Computed values

Formula & Case & Method & Remark & Ru 3d5/2 core-level binding energy relative to E$_F$ (calibrated against one experimental peak) [eV] & Ru 3d5/2 relative binding energy (substrate line set to zero) [eV] \\
\hline
clean Ru(0001) & surface Ru atom (bonded to 9 Ru, and to 2 C of the adsorbate; 0.2 Å above the adsorbate-free surface's top heavy atom) beside intact adsorbed CoCp(CO)2, at a coverage of 0.99/nm² & RPBE ΔSCF on r²SCAN+rVV10 geometries & its lab check passed, but had no case like this; at best metastable, as a reacted form is lower & 279.75 & -0.25 \\